Computed values

tetragonal Sc2Bi2La2Sr3O7 (No. 139) by r2SCAN → total magnetic moment per atom 0.00 μB/atom
trigonal Ga2InNi3 (No. 164) by r2SCAN → total magnetic moment per atom 0.00 μB/atom
orthorhombic VNb3BaO6 (No. 47) by r2SCAN → total magnetic moment per atom 0.00 μB/atom
orthorhombic CuCa2N (No. 63) by r2SCAN → total magnetic moment per atom 0.00 μB/atom
RbBaYWO6 (P42/mmc) by r2SCAN → total magnetic moment per atom 0.00 μB/atom
SrMo6S8 (R-3) by r2SCAN → total magnetic moment per atom 0.12 μB/atom
cubic Al17Cu12 (No. 217) by r2SCAN → total magnetic moment per atom 0.00 μB/atom
tetragonal Al2MgSiN4 (No. 121) by r2SCAN+rVV10 → total magnetic moment per atom 0.00 μB/atom